First-principles data

* 4H-silicon carbide, defect pair of boron incorporated on the silicon sublattice and an oxygen interstitial, 4H polytype, q = 0, S = 1/2, hexagonal Si site, near-C1 symmetry: DD-PBE0 on HSE06 geometries integrated spin density summed over all B sites 0.02 electrons, integrated spin density summed over all C sites 0.84 electrons, integrated spin density summed over all O sites 0.07 electrons, integrated spin density summed over all Si sites 0.07 electrons
* silicon, defect pair of a boron substitutional and a carbon interstitial, q = 0, S = 1/2, approximately C_2v symmetry: PBEsol on HSE06 geometries integrated spin density summed over all B sites 0.02 electrons, integrated spin density summed over all C sites 0.41 electrons, integrated spin density summed over all Si sites 0.57 electrons
* c-boron nitride, native nitrogen interstitial, q = 0, S = 1/2, point group approx. D2: HSE integrated spin density summed over all B sites 0.09 electrons, integrated spin density summed over all N sites 0.91 electrons
* disilicon dinitride oxide (Cmc21), defect pair of boron incorporated on the silicon sublattice and a hydrogen interstitial, q = -1, S = 1/2, approximately C1 symmetry: DD-PBE0 on HSE06 geometries (remark: this charge is never the stable one) integrated spin density summed over all B sites 0.00 electrons, integrated spin density summed over all H sites 0.86 electrons, integrated spin density summed over all N sites 0.08 electrons, integrated spin density summed over all O sites 0.06 electrons, integrated spin density summed over all Si sites 0.00 electrons